Simulation summary

With DFT (r2SCAN), we obtain for SnSiO4 (P312) (-1.5% biaxial strain in the (0001) plane) (remark: doubtful: the cell's symmetry or starting geometry may have kept it from a lower structure) a hole conductivity effective mass (directional harmonic mean) of 1.492 mₑ, an elastic strain energy of 4.935 meV/atom and a mean in-plane stress (negative in compression) of -2.505 GPa.
With DFT (PBEsol), we obtain for ordered Ga0.2Al0.8As0.4Sb0.6 (I-4m2, tetragonal) (-1.5% biaxial strain in the (001) plane) a hole conductivity effective mass (directional harmonic mean) of 0.165 mₑ, an elastic strain energy of 3.469 meV/atom and a mean in-plane stress (negative in compression) of -1.396 GPa.
Calculations on K3MgZn2P3O12 (C2, monoclinic) with DFT (PBEsol) (remark: doubtful) yield a hole conductivity effective mass (directional harmonic mean) of 5.639 mₑ.
With DFT (LDA), we obtain for AgAlSiO4 (I-4, tetragonal) a hole conductivity effective mass (directional harmonic mean) of 3.723 mₑ, a VRH shear modulus G of 28.41 GPa, a Hill Young's modulus EH of 77.38 GPa, a C11 of 130.4 GPa and a C12 of 63.67 GPa.